compound & space group & theory & total magnetic moment per atom [μB/atom] \\
\hline
Gd2B3C2 & Cmmm & r2SCAN & 0.00 \\
monoclinic BaO$_8$V$_4$ & C2/m, no. 12 & r2SCAN+U & 0.46 \\